DFT-LDA gives tetragonal (P42/nmc) Hf0.5Zr0.5O2 with Ga on 3.12% of the cation sites and Ta on 3.12% of the cation sites (stress-free, one quasi-random Hf15Zr15GaTaO64 cell) (remark: the same calculation in r2SCAN+rVV10 missed its lab check) an εr^S (static, mean) of 54.6, a lowest principal static κ at fixed strain of 19.5, a median principal value of the static relative permittivity tensor, constant strain of 63.7 and a greatest principal value of the static relative permittivity tensor at zero strain change of 80.6.

r2SCAN+rVV10//rev-vdW-DF2 predicts that CH3C/C54-TiSi2(111) (Si-terminated) (remark: the same calculation in rev-vdW-DF2 missed its lab check) has an energy of formation from CH4(g) and H2(g) of 2.11 eV.

RPBE//rev-vdW-DF2 gives SiHBr* → SiH* + Br* on Mo(321) (remark: no saddle, as the path falls straight to the products) an energy barrier of the proposed pathway from the adsorbed reactant of 0.10 eV.

ωB97M-V//ωB97X-D3(BJ) gives gaseous MoH(CO)5 (name: pentacarbonylhydridomolybdenum) (remark: not checked against measurements; spin-contaminated) an ionization energy without geometry relaxation of 8.11 eV.

HSE gives Rh3W (P63/mmc, #194) (structure optimized with r2SCAN) a ⟨vF⟩ of 5.02 ×10⁵ m/s.

ωB97X-D3(BJ) gives gaseous AlMe2(iPr) (name: isopropyldimethylaluminium) a vibrational zero-point energy of 4.469 eV.

ωB97M-V/SMD//B3LYP-D4 gives the aqueous cleavage of the Si-Si bond of SiF-Si under the dimer of a nine-atom cage cut from Si(100) and capped with H (a cluster model of silicon) by F⁻ (3 further explicit waters, etchant at 1 mol/L, associative path) (remark: this method missed its lab check; no saddle was found, so a constrained structure stands in for it) a ΔEel(TS2, Si–Si cleavage) vs. separated reactants of -9.1 kJ/mol and a relative electronic energy of TS3 (Si–O bond forming, separated reactants = 0) of 0.2 kJ/mol.

r2SCAN+rVV10 gives perovskite-phase SrTiO3 with 1 yttrium and 1 niobium co-substituted for titanium in every 4 formula units (stress-free P1 structure, lowest-energy arrangement identified) (remark: not checked against measurements) an effective co-ordination number of titanium of 5.1, a largest titanium shift from the ideal position of 0.20 angstrom, an average bond length at the Y sites of 2.203 angstrom, a shortest Y bond length of 2.187 angstrom, an effective co-ordination number of yttrium of 6 and a largest yttrium shift from the ideal position of 0.06 angstrom.

HSE06 (partly with r2SCAN force constants) + T-matrix and Boltzmann transport gives a Pd atom occupying a Ga lattice site in zinc blende gallium(III) arsenide (charge state -1, free-carrier scattering neglected, defect concentration 1 × 10²⁰ cm⁻³) (remark: the same calculation in r2SCAN missed its lab check on dopants that give free carriers; the defect's scattering is probably a little low; rough, as its electronic state depends on the k-points; rough, as an atom is too loosely held to be harmonic; the force constants are rough) a κ_lat at room temperature with the defect modeled as a pure force-constant perturbation of 20.2 W/m·K.

rev-vdW-DF2 gives Cl_ad on free-standing ML 2H-MoTe2 (remark: not checked against measurements) an E^f[D^0] with Cl2(g) as the reservoir of -0.08 eV.

scalar-relativistic r2SCAN predicts that the isolated neutral Rb–Pd diatomic system (for the lowest state found, signed by the polarity of the palladium end) has a net electric dipole at a pair distance of 0.7 Å of -2.96 D, a net electric dipole at a pair distance of 0.8 Å of -2.07 D, a net electric dipole at a pair distance of 0.9 Å of -1.84 D, a net electric dipole at a pair distance of 1 Å of -2.13 D, a net electric dipole at a pair distance of 1.1 Å of -2.44 D and a net electric dipole at a pair distance of 1.2 Å of -2.84 D.

HSE06-D3(BJ)//r2SCAN+rVV10 with a CCSD(T) cluster correction gives the etch step (*Ge)(*Si)SiCl2 + HCl(g) → (*Ge)SiCl3 + *SiH (HCl breaking the Si-Si back bond; once the site has reacted with 1 Cl2) on Si0.5Ge0.5(100) (2×1) reconstruction with one Cl on each atom of the dimers (periodic surface cell, 1.22 nm² in area) (remark: r2SCAN+rVV10 missed its lab check on barriers; includes the strain of a crowded layer; one random arrangement of the alloy) an E(TS) − E(adsorbed state) of 1.93 eV, an ETS relative to the separated reactants of 1.76 eV, a reverse activation energy of 2.86 eV and a maximum energy climb along the reaction path, from any state to a later one of 1.93 eV.

r2SCAN+rVV10 predicts that the reaction MoO2Cl* → MoO2* + Cl* (further dissociation; following MoO2Cl2 → MoO2Cl* + Cl*; the grafted Mo is bonded to two O of the surface) on clean wurtzite ZnO(10-10) surface (slab model with a 1.34 nm² lateral cell) (remark: not checked against measurements) has a forward activation energy of 0.48 eV and a reverse activation energy of 0.17 eV.

r²SCAN gives a complex of a F atom occupying a N lattice site and an interstitial H atom in wurtzite gallium(III) nitride (P63mc, #186) (charge +1, atom: F with 2 Ga at 1.93 to 1.94 Å, part of the defect) a ground-state partial charge on fluorine from Bader analysis of -0.82 e.

GGA-PBEsol predicts that rutile-phase TiO2 containing 1 In and 1 Ta in place of Ti atoms per 8 formula units (minimum-energy configuration among those examined, no residual stress, sp. gr. P1, rutile parent-cell axes (a ≤ b)) (remark: not checked against measurements; functionals give different space groups; the cell is polar, so this may be a frozen ferroelectric's response; undoped rutile TiO2 comes out much too soft; includes local shifts around the defects) has an ionic polarization P_ion (nominal charges) of 6.0 μC cm⁻².

LAK ΔSCF on r2SCAN geometries predicts that an O atom (neighbours Ga at 1.82 Å (which has 4 O), In at 2.10 Å (5 O), In at 2.17 Å (6 O)) in amorphous indium gallium zinc oxide with an atomic ratio of In:Ga:Zn = 2:1:1 (undefected host, quenched structure no. 5) (remark: not checked against measurements; a learned potential made the glass) has an O 1s XPS binding energy shift vs. the mean over O atoms in the defect-free film of 0.09 eV.

B2GP-PLYP-D3(BJ)//ωB97X-D3(BJ) gives the reaction CFCl(g) + e⁻ → CF⁺(g) + Cl⁻(g) + e⁻ (remark: not checked against measurements) a thermodynamic threshold energy at 0 K of 9.01 eV.

r²SCAN predicts that a self-supporting film (orientation (100), thickness 1.07 nm) of copper (Fm-3m, #225) (slab of 6 atomic layers, ordered H adlayer (7.8 atoms/nm²) on the top surface, 300 K, transport along [011], projected onto atomic spheres) has a fraction of the ballistic conductance carried by the adsorbed H atoms of 0.9 %, a relative contribution of atomic layer 1 from the top to the ballistic conductance of 15.3 %, a relative contribution of atomic layer 2 from the top to the ballistic conductance of 17.2 %, a relative contribution of atomic layer 3 from the top to the ballistic conductance of 18.2 %, a relative contribution of atomic layer 4 from the top to the ballistic conductance of 16.9 % and a relative contribution of atomic layer 5 from the top to the ballistic conductance of 16.1 %.

G0W0@r2SCAN + r2SCAN relaxation energies gives an interstitial Cr atom in 4H-silicon carbide (remark: a lower state may be missing; less sure for a partly filled d or f shell; the host's gap may be too narrow; not converged with the cell's size; not checked against measurements) a donor level (+1/0) above Ev of 2.45 eV.

r2SCAN + spin-orbit coupling predicts that Cu2La (P6/mmm, #191) (remark: not checked against measurements) has a ρ₀λ product along a (constant mean free path approximation) of 10.0 ×10⁻¹⁶ Ω m², a product of bulk resistivity and electron mean free path for current along c, with constant mean free path of 15.6 ×10⁻¹⁶ Ω m² and a directionally averaged resistivity–mean free path product, constant-λ approximation of 11.4 ×10⁻¹⁶ Ω m².

ωB97M-V/C-PCM//B3LYP-D4 gives the aqueous cleavage of the Hf-O bond of Hf(OH)3-OTi(OH)3 (a cluster model of doped or mixed HfO2) by OH⁻ (3 further explicit waters, etchant at 1 mol/L, hydrolysis) (remark: this method missed its lab check; includes the metal's uptake of water; the metal may hold too few waters; forms with a further bridge, which can be much lower, were left out) a Gibbs free energy of the reactant complex relative to the separated reactants at 25 °C of -136.8 kJ/mol, a ΔG‡ (Hf–O cleavage, 25 °C, vs. separated reactants) of -52.6 kJ/mol and a ΔGPC relative to isolated reactants (T = 25 °C) of -91.2 kJ/mol.

r²SCAN gives an O atom (bonded to 3 In and 1 Zn; 2.96 Å from the defect) at an O vacancy holding one H (charge -1; as H on metal; the missing O was bonded to 2 In and 1 Zn; nearest metals In at 1.9 Å, Zn at 2.1 Å, In at 2.2 Å, In at 3.2 Å and Zn at 3.6 Å) in amorphous In-Zn oxide (In:Zn = 1:1) (remark: such values missed their lab check; a learned potential made the glass; the structure isn't a minimum in HSE06; it may ionize in a larger cell; metals trap two of the electrons, and in HSE06 such forms are almost never as stable as charge +1) a ¹⁷O quadrupolar coupling constant C_Q of 1.83 MHz and a quadrupolar asymmetry parameter ηQ of 0.83.

r2SCAN-D4//PBE0-D3(BJ) gives the gas-phase reaction TiCl4(NCMe) → TiCl4 + MeCN (NCMe: acetonitrile) (remark: not checked against measurements) a DH_298 (bond dissociation enthalpy) of 34.6 kJ/mol.

rev-vdW-DF2 predicts that the reaction CH3CHO* → CH3CO* + H* on Ir(211) (remark: not checked against measurements) has an energy change of the surface reaction, each species adsorbed on its own of -0.81 eV.

r2SCAN on HSE06 geometries gives a complex of a Ge atom occupying a Si lattice site and a vacancy on the O sublattice in α-quartz silicon dioxide (P3221, #154) (charge +1, spin 1/2, about C1 symmetry, nucleus: Si with 4 O at 1.61 to 1.62 Å, 3.11 Å from the atom with the most spin) (remark: this charge is never the stable one; the isotropic part lacks core polarization) a ²⁹Si a_iso of -29.7 MHz and an axial spin-dipolar term b of the ²⁹Si A-tensor (A∥ = a_iso + 2b) of -2.36 MHz.

r2SCAN+rVV10 predicts that a 5-layer stack of BN in Ab Ba Ab Ba Ab stacking (sites labeled bottom to top, uppercase for anions and lowercase for cations) (remark: not checked against measurements) has a calculated band gap of 4.9 eV.

r2SCAN+rVV10 gives rocksalt-structured AlN with substitutional Ga at a cation fraction of 16.7% (zero stress, one Al40Ga8N48 special quasirandom structure (SQS)) a crystal volume per cation-sublattice site of 16.81 Å^3.

transition-state theory on r2SCAN+rVV10 predicts that tetrakis(dimethylamido)hafnium adsorbed on a full inhibitor layer of butylphosphonic acid (bound by BuPO3H2 + OH* → PC4H10O3* + H2O; 3.4 per nm²), less one molecule per cell, on amorphous TiO2 with 4.1 OH per nm² (1.46 nm² cell, gas at 10 Pa) (remark: not checked against measurements; a better pose may have been missed; one patch of a glass that a learned potential made; the adsorbed precursor has a lower state, perhaps behind a barrier; the reference layer relaxed to a lower form; with estimated vibrations) has a log10 θeq of the intact molecule at 250 °C, neglecting reactions of -12.4.

PBE0-D3(BJ) predicts that the gas-phase reaction ZnI → Zn + I has a DH_298 (bond dissociation enthalpy) of 116.7 kJ/mol and a ΔS of reaction at T = 298 K and p = 1 bar of 78 J/(mol K).

scalar-relativistic r2SCAN predicts that the isolated neutral Mn–Tl diatomic system (lowest state identified, spin-unrestricted SCF) has a difference between the numbers of majority- and minority-spin electrons at 0.3 Å of 2, a difference between the numbers of majority- and minority-spin electrons at 0.35 Å of 0.00, a difference between the numbers of majority- and minority-spin electrons at 0.4 Å of 0.00, a difference between the numbers of majority- and minority-spin electrons at 0.45 Å of 0.00, a difference between the numbers of majority- and minority-spin electrons at 0.6 Å of 0.00 and a difference between the numbers of majority- and minority-spin electrons at 0.7 Å of 0.00.

PBE0-D3(BJ) gives gaseous Ti(OMe)4(OMe2) a shortest Ti-O distance, centre to ligand of 1.798 angstrom, a longest Ti-O bond length, centre to ligand of 2.376 angstrom, a q_IAO of the central Ti of 1.52 e and a QTAIM charge on the central Ti of 2.34 e.

r²SCAN gives a complex of a C atom occupying a S lattice site and an interstitial H atom in 2H-molybdenum disulphide (P63/mmc, #194) (2H polytype, at the measured lattice, charge -1, C3v symmetry, local vibrational mode: the 5th highest of 5, mostly of atoms other than the defect's H and C, in a phonon gap) (remark: its lab check passed, but had no case like this) a vibrational frequency in the harmonic approximation of 248 1/cm.